DFT results

bare Cu(111), reaction Ru(EtCp)(NC4H4) → C11H12NRu* + H* (by C-H scission; Ru(EtCp)(NC4H4) = (ethylcyclopentadienyl)(pyrrolyl)ruthenium) at a full inhibitor layer of butanethiol (bound by BuSH → C4H9S* + ½ H2; 6.1 per nm²), 1.48 nm² cell, gas at 10 Pa; transition-state theory on r²SCAN+rVV10 (remark: not checked against measurements; a surface atom is drawn up, over an unknown barrier; from a constrained structure, not a true saddle; with estimated vibrations); Arrhenius activation energy of the surface reaction starting from the adsorbed state at 250 °C 4.61 eV; log10 of the forward prefactor in s⁻¹ at 250 °C, with the adsorbed state as the initial state 13.6; decadic logarithm of the rate coefficient in s⁻¹ for reaction out of the adsorbed state at 250 °C -30.8; log10 of the probability of reaction per gas-surface collision at 250 °C -46.1